Computed values

| Compound | Space group | Case | Theory | Remark | Result | observed |
|---|---|---|---|---|---|---|
| β-KP2BiSe6 | - | tin substitutional on bismuth (Sn_Bi), 1/4 substitution | RS-DDH | - | calculated largest spacing between adjacent energy levels near the Fermi level 1.754 eV; calculated E_gap (HOMO-LUMO) 0.932 eV; net spin magnetic moment per cell 1 Bohr magnetons; largest local spin magnetic moment μ_spin 0.155 Bohr magnetons | - |
| In3Ga4Sb7 | P1 | neutral Sb vacancy (site 3 of 7), 28-atom cell, from the pure elements | PBEsol | - | defect formation energy 2.11 eV | - |
| (10-11)-oriented Ru4Ir surface | R-3m, no. 166 | 4.6-Å-thick slab | r²SCAN+SOC | - | electronic density of states near the Fermi level (within about 0.2 eV) 1.188 states/eV per atom | - |
| In2MnZr2S6 | C2/m | Zn substituting for In, 1 in 6 | HSE06 | not the ground state | calculated largest spacing between adjacent energy levels near the Fermi level 0.309 eV; calculated E_gap (HOMO-LUMO) 0.309 eV; net spin magnetic moment per cell 14 Bohr magnetons; largest local spin magnetic moment μ_spin 4.543 Bohr magnetons | - |
| (010)-oriented ScAgSnS3 surface | Cmcm, no. 63 | 6.8-Å-thick slab | MACE-MPA-0 (machine-learned potential) | - | specific surface energy 0.11 J/m² | - |
| FeAs2O | Pmc21, no. 26 | neutral oxygen monovacancy (V_O), 32-atom host supercell | r²SCAN+rVV10 | - | average nearest-neighbor outward relaxation at the defect site -0.426 Å; maximum displacement of a host atom from its unrelaxed position 1.826 Å | - |
| La6AgGa | C2/m, no. 12 | platinum substitutional on silver (Pt_Ag), 1/4 substitution | SevenNet-l3i5 (machine-learned potential) | doubtful: it relaxed to a cell whose proportions differ from the given one's by over 8% | ΔE_sub -1.69 eV | - |
| Ni8Sb | I4/mmm | (110) surface, 10.6 Å film | HSE06 | - | calculated energy gap 0.00 eV | - |
| HfTi4N5 | I4/mmm | (110) surface, 4.3 Å film | HSE06 | doubtful: it includes the strain energy of another functional's geometry | specific surface energy 1.48 J/m² | - |
| Au2Ag7 | P-62m | - | EAM (force field) | - | bulk modulus 106 GPa | - |
| MnHgTe2 | R-3m, no. 166 | indium substitutional on mercury (In_Hg), 1/7 substitution | SOGGA | - | electronic density of states near the Fermi level (within about 0.4 eV) 0.508 states/eV per atom; spin polarization near the Fermi level 3.82 %; net spin magnetic moment per cell 23.21 Bohr magnetons; largest local spin magnetic moment μ_spin 3.331 Bohr magnetons | - |
| NbAu2 | P6/mmm, no. 191 | antimony substitutional on niobium (Sb_Nb), 25% Sb doping | BLYP | - | electronic density of states near the Fermi level (within about 0.4 eV) 0.628 states/eV per atom | - |
| Bi4Te3SeS2 | Cm, no. 8 | - | HSE06+D3 | - | density ρ 7.354 g/cc; average nearest-neighbor distance ⟨dNN⟩ 2.946 Å; cell parameter a 20.29 Å; b-axis length 4.200 Å; c lattice constant 7.270 Å; angle β between the conventional lattice vectors a and c 96.95 deg | - |
| MgY2AlN | P4/mmm, no. 123 | neutral antisite magnesium on the yttrium sublattice (Mg_Y), pure-element reservoirs, 40-atom supercell | PBEsol | - | defect formation energy 1.49 eV | - |
| ordered Ba0.5Sr0.5Au2 | P6/mmm, no. 191 | neutral antisite strontium on the barium sublattice (Sr_Ba), 24-atom host supercell | r2SCAN | - | electronic density of states near the Fermi level (within about 0.4 eV) 0.325 states/eV per atom | - |
| (0001)-oriented Ag8Cu surface | P-31m, no. 162 | 20.8-Å-thick slab | r2SCAN | - | electron work function 4.35 eV | - |
| AgO | C2/c, no. 15 | - | PBEsol | doubtful: it relaxed to a cell whose proportions differ from the given one's by over 8% | calculated energy gap 0.00 eV | AgO (monoclinic, P21/c): band gap = 0.7 eV |
| BeZn2S3 | Imm2 | Cu substituting for Be, 1 in 5 | DSH | - | calculated E_gap (HOMO-LUMO) 3.583 eV; net spin magnetic moment per cell 1 Bohr magnetons; largest local spin magnetic moment μ_spin 0.842 Bohr magnetons | - |
| (10-10)-oriented Hf2As surface | P-62m, no. 189 | 12.5-Å-thick slab | r2SCAN | - | calculated energy gap 0.00 eV | - |
| CaNi2Ga | P63/mmc | (10-10) surface, 10.6 Å film | LDA | doubtful | electronic density of states near the Fermi level (within about 0.2 eV) 0.826 states/eV per atom | - |
| BeZn3Se4 | R3m, no. 160 | antimony substitutional on selenium (Sb_Se) (site 4 of 4), 1/16 substitution | r2SCAN | - | ΔE_sub 2.89 eV | - |
| W5Ag3 | Immm, no. 71 | - | LDA | - | electronic density of states near the Fermi level (within about 0.2 eV) 0.671 states/eV per atom | - |
| La2CoAl8 | P4/mmm, no. 123 | neutral aluminum monovacancy (V_Al) (site 3 of 3), 33-atom host supercell | r2SCAN | - | electronic density of states near the Fermi level (within about 0.4 eV) 0.386 states/eV per atom | - |
| HfSn2GeO8 | Cm, no. 8 | neutral oxygen monovacancy (V_O) (site 7 of 8), 36-atom host supercell | HSE06 | - | average nearest-neighbor outward relaxation at the defect site -0.031 Å; maximum displacement of a host atom from its unrelaxed position 0.164 Å | - |